DFT results

At the mTASK level, C22H12Se2 [P1] shows a computed VBM–CBM gap of 1.73 eV.
According to DFT-PBEsol, In4N2PAs [Pmm2] (under 1.5 GPa) has a computed VBM–CBM gap of 0.00 eV.